Computed values

amorphous InGaZnO4, O atom (bonded to 3 In and 1 Zn; 2.75 Å from the defect) at an O vacancy holding two H (charge 0; as two H on metals; the missing O was bonded to 3 In and 1 Ga; nearest metals Ga at 1.7 Å, In at 2.1 Å, In at 2.3 Å, In at 2.6 Å and Zn at 3.4 Å) by LAK on r2SCAN geometries (remark: such values missed their lab check; a learned potential made the glass) => ¹⁷O quadrupolar coupling constant C_Q 3.31 MHz